## Zr3SnC2 [P63/mmc]
DFT-r2SCAN results
modulus of elasticity in shear: 108 GPa
tensile modulus: 263 GPa